Simulation summary

1. Pd(110)/1L GaTe junction: r²SCAN+rVV10 work of adhesion W_adh for rigid separation 1.52 J/m^2, interface distance d 2.12 Å, work function Φ of the contact 4.83 eV, vacuum level change (sheet-covered minus bare surface) -0.349 eV
2. Tl(0001)/1L ZrS₂ junction: r²SCAN+rVV10 work of adhesion W_adh for rigid separation 0.631 J/m^2, interface distance d 2.85 Å, work function Φ of the contact 3.66 eV, vacuum level change (sheet-covered minus bare surface) 1.57 eV
3. Tl(0001)/1L PtS₂ junction: r²SCAN+rVV10 work of adhesion W_adh for rigid separation 0.637 J/m^2, interface distance d 2.66 Å, work function Φ of the contact 3.62 eV, vacuum level change (sheet-covered minus bare surface) 1.38 eV
4. IrTe₂/1L phosphorene junction: r²SCAN+rVV10 work of adhesion W_adh for rigid separation 0.335 J/m^2, interface distance d 3.42 Å, work function Φ of the contact 5.09 eV, vacuum level change (sheet-covered minus bare surface) -0.0552 eV
5. Nb(100)/1L GeS junction: r²SCAN+rVV10 (remark: the sheet didn't stay whole) work of adhesion W_adh for rigid separation 4.21 J/m^2, interface distance d 1.70 Å, work function Φ of the contact 3.65 eV, vacuum level change (sheet-covered minus bare surface) 0.511 eV
6. Co(101̄0)/1L MoTe₂ junction: r²SCAN+rVV10 work of adhesion W_adh for rigid separation 1.18 J/m^2, interface distance d 2.33 Å, work function Φ of the contact 4.84 eV, vacuum level change (sheet-covered minus bare surface) -0.600 eV
7. Pd(111)/1L HfS₂ junction: r²SCAN+rVV10 work of adhesion W_adh for rigid separation 1.31 J/m^2, interface distance d 2.10 Å, work function Φ of the contact 5.34 eV, vacuum level change (sheet-covered minus bare surface) 0.0183 eV
8. NbC(100)/1L PdS₂ junction: r²SCAN+rVV10 work of adhesion W_adh for rigid separation 0.946 J/m^2, interface distance d 2.70 Å, work function Φ of the contact 3.70 eV, vacuum level change (sheet-covered minus bare surface) 0.773 eV
9. Hf(101̄0)/1L HfSe₂ junction: r²SCAN+rVV10 work of adhesion W_adh for rigid separation 1.87 J/m^2, interface distance d 1.96 Å, work function Φ of the contact 3.99 eV, vacuum level change (sheet-covered minus bare surface) 0.799 eV
10. monolayer HfS2 on Ta(110): r²SCAN+rVV10 (remark: the sheet didn't stay whole) work of adhesion W_adh for rigid separation 2.82 J/m^2, interface distance d 1.95 Å, work function Φ of the contact 4.99 eV, vacuum level change (sheet-covered minus bare surface) -0.0153 eV
11. Ru(0001)/1L TiS₃ junction: r²SCAN+rVV10 (remark: the sheet didn't stay whole) work of adhesion W_adh for rigid separation 2.92 J/m^2, interface distance d 2.16 Å, work function Φ of the contact 5.25 eV, vacuum level change (sheet-covered minus bare surface) -0.313 eV
12. monolayer HfSe2 on Sb(01-12): r²SCAN+rVV10 work of adhesion W_adh for rigid separation 0.341 J/m^2, interface distance d 3.50 Å, work function Φ of the contact 4.26 eV, vacuum level change (sheet-covered minus bare surface) 0.681 eV
13. Td-MoTe₂/1L GaS junction: r²SCAN+rVV10 work of adhesion W_adh for rigid separation 0.256 J/m^2, interface distance d 3.27 Å, work function Φ of the contact 4.80 eV, vacuum level change (sheet-covered minus bare surface) -0.0468 eV
14. Ta₂Se/1L SnS junction: r²SCAN+rVV10 work of adhesion W_adh for rigid separation 0.348 J/m^2, interface distance d 3.23 Å, work function Φ of the contact 3.78 eV, vacuum level change (sheet-covered minus bare surface) 0.104 eV
15. Au(111)/1L PdSe₂ junction: r²SCAN+rVV10 work of adhesion W_adh for rigid separation 0.803 J/m^2, interface distance d 2.54 Å, work function Φ of the contact 5.30 eV, vacuum level change (sheet-covered minus bare surface) -0.588 eV
16. monolayer WS2 on Al(111): r²SCAN+rVV10 work of adhesion W_adh for rigid separation 0.371 J/m^2, interface distance d 3.36 Å, work function Φ of the contact 4.16 eV, vacuum level change (sheet-covered minus bare surface) 0.213 eV